CeSc2S4 (Cmcm) / r²SCAN / ΔH_f: -2.30 eV per atom
fingerite (Cu11V6O26) / r2SCAN+U / ΔH_f: -1.56 eV per atom